DFT results

aluminate sodalite Sr4Al6O12S
functional: SCAN+rVV10
E_form: -3.34 eV atom⁻¹

V2MoO8 (Cmm2)
functional: LAK
remark: doubtful: it includes the strain energy of another functional's geometry
E_form: -2.37 eV atom⁻¹

Ag8In3Sn (R3m)
functional: AM05
remark: doubtful: it includes the strain energy of another functional's geometry
E_form: 0.02 eV atom⁻¹

orthorhombic Cu2CdSiS2Se2 (Fmm2)
functional: DFT-PBEsol
E_form: -0.45 eV atom⁻¹